Crystal & System & Method & Remark & Binding energy (bound if positive) versus interstitial F at a depth of 7.2 Å in 4H-SiC, Fermi energy at the VBM of 4H-SiC [eV] & Binding energy (positive if bound) relative to interstitial F 7.2 Å into the 4H-SiC, Fermi level at mid-gap of 4H-SiC [eV] & F trapping energy relative to the F interstitial 7.2 Å into 4H-SiC (positive = bound), E$_F$ = E$_C$ of 4H-SiC [eV] \\
\hline
C dangling bond (backed by three Si, a C adatom over a second-layer C) with added F near the interface of SiO2 on the polar faces of 4H-SiC (model 2) & 0.4 Å into the amorphous SiO2 from interface 1, the Si face, (0001), of 4H-SiC against SiO2 & r2SCAN meta-GGA & one site in one model; the site was built around H, so may be tight; a lower structure may be missing; not checked against measurements & 2.98 & 4.04 & 3.49 \\